crystal	system	theory	remark	surface-normal component of the infrared intensity per cell [km/mol]
α-cristobalite SiO2(101) surface with 4.9 single silanol groups per nm²	band of the O-H stretch of weakly hydrogen-bonded OH bonded to Si (the higher in wavenumber of 2 such; one mode per cell) at the reacting site after the step O-Ru(C5H5)* + H2O + H2O → O-Ru(OH)* + CpH + H2O (earlier: RuCp2 binds at O-H and loses Cp as CpH), 1.6 nm² supercell	PBEsol	not checked against measurements; the product may have lower forms	15